Calculations on the (111) facet of SnSc2Sb in Cmcm, #63 with r2SCAN yield a γ_surf of 0.7 J m-2.
Calculations on Hg2CdSe2S in Cmc21 with r²SCAN+rVV10 yield a cell volume per atom of 28 A^3/atom.
With r²SCAN+rVV10, we obtain for the (11-1) surface of CaLaGa3S7 in P21 (remark: perhaps lowered by a distortion) a γ_surf of 0.7 J m-2.
With HSE06, we obtain for cubic thallium sesquioxide a theoretical band gap of 0.3 eV. Experimentally, it has a band gap of 1.6 eV (avicennite).
With HSE06, we obtain for Al5P3Se3 in Cm, #8 a theoretical band gap of 2.1 eV.
With r2SCAN, we obtain for Y2BaO2 in I4/mmm, #139 (remark: the magnetic order is undecided) a magnetic moment of 0.0 μB per atom.
With r2SCAN, we obtain for Cd5Ag5Sr2 in Cmmm, #65 a shear modulus of 24 GPa and an E of 63 GPa.
With r2SCAN, we obtain for Ga3Co2Ca in Cmcm, #63 a magnetic moment of 0.0 μB per atom.